With PBE+D3(BJ), we obtain for monoclinic ordered WS1.25Se0.75 (Pm, no. 6) (Pm order with 25% unlike pairs) an energy relative to the Pm order with 35% unlike pairs of -0.914 meV/atom.